Task: estimate the ωB97X-D3(BJ) result for gaseous LuF3⁺ (doublet, cation of: lutetium trifluoride).
Answer: stockholder (Hirshfeld) charge on Lu 1.42 e, minimum Hirshfeld charge on a single F atom -0.28 e, max. Hirshfeld charge on one F atom -0.07 e, unpaired spin population on lutetium from Hirshfeld analysis -0.01, lowest Hirshfeld spin population (Nα − Nβ) on one F atom 0.00 and highest F Hirshfeld spin population 0.51

Task: estimate the HSE06-D3(BJ)//r²SCAN+rVV10 with a ωB97M-V cluster correction result for the reaction SiH2Cl2(g) → SiH2Cl* + Cl* (dissociative adsorption; SiH2Cl goes to the Sn atom and Cl to the Si atom) at the two atoms of one dimer (bare Si and bare Sn) on otherwise H-covered Si(001)-2×1 (2.36 nm² cell) (remark: not checked against measurements).
Answer: adsorption energy before reaction (negative if bound) -0.55 eV and energy of the product relative to the separated reactants -1.95 eV

Q: What does r²SCAN+rVV10 give for polar orthorhombic (Pca21) Hf0.5Zr0.5O2 with Y on 12.5% of the cation sites, Ti on 6.25% of the cation sites and compensating vacancies on 3.12% of the O sites (stress-free, one quasi-random Hf13Zr13Y4Ti2O62 cell, uniform polarization reversal with oxygen crossing the cation planes, through Pbcm) (remark: not checked against measurements)?
A: The polarization switching barrier is 145.0 meV per formula unit, the ΔE(reversed − initial), same dopant site occupancy is 39.2 meV per formula unit and the c-axis spontaneous polarization, half the polarization change on switching is 70.4 μC cm⁻².

Task: estimate the rev-vdW-DF2 result for Cr_N defect in a freestanding h-BN monolayer.
Answer: q at EF = E_VBM + Eg/2 0.00 e

Task: estimate the HSE06 ΔSCF result for an O atom (bonded to 1 Si at 1.61 Å and 1 Hf at 1.94 Å with an angle of 135°; 2.8 Å from the defect's centre; 0.4 Å into the amorphous SiO2 from the interface) at an O vacancy (charge 0; 0.3 Å into the amorphous HfO2 from the interface) in a stack of HfO2 on SiO2 (both amorphous) (remark: atoms' shifts narrowly missed their lab check; one small model of the interface).
Answer: O 1s core-level shift relative to the same atom in the defect-free structure -0.17 eV

Task: estimate the PBE0-D3(BJ) result for gaseous Ti(OMe)3(OSiMe3).
Answer: permanent dipole moment 1.48 D, E_HOMO -7.64 eV, calculated HOMO–LUMO gap 6.98 eV, E_ZPE 630.6 kJ/mol, standard molar entropy at 298 K 646 J/(mol K) and wavenumber of the strongest IR-active mode in the harmonic approximation 979 cm⁻¹

Q: What does RPBE//rev-vdW-DF2 give for adsorbed CH2 on Rh(111) with preadsorbed CH3 at 7.9 per nm² (1.01 nm² of surface per periodic cell) (remark: the same calculation in rev-vdW-DF2 missed its lab check on clean surfaces; the layer rearranges into a higher form than its reference, and a lower one may exist; the search may have missed a lower arrangement of the layer)?
A: The formation energy with CH4(g) and H2(g) as reference states is 2.22 eV and the coverage-induced change in adsorption energy from the clean surface (positive if weaker) is 1.03 eV.

Task: estimate the r²SCAN + T-matrix and Boltzmann transport result for Ge on In's site in zinc-blende InP (F-43m) (charge +1, no free-carrier scattering, 1e20 defects/cm³) (remark: this method missed its lab check on dopants that give free carriers; the defect's scattering is probably a little low).
Answer: kL (T = 200 K) 52.6 W m⁻¹ K⁻¹, kL (T = 400 K) 27.7 W m⁻¹ K⁻¹ and kL (T = 600 K) 17.9 W m⁻¹ K⁻¹